Calculated properties

| compound | case | functional | remark | length of the C–H bond [angstrom] | shortest C–C bond [angstrom] | d_max(C–C) [angstrom] | height h above the top non-H atom of the adsorbate-free slab [angstrom] |
|---|---|---|---|---|---|---|---|
| dried amorphous SiO2 surface with strained, exposed Si and a free OH density of 1.4 nm⁻² | C atom (bonded to 2 H and 2 C) of intact adsorbed Si(nPr)(OMe)3, coverage 0.69 per nm² | r2SCAN+rVV10 | one small patch, and a learned potential made the glass; the surface is metastable, as it has a lower form | 1.10 | 1.52 | 1.53 | 1.7 |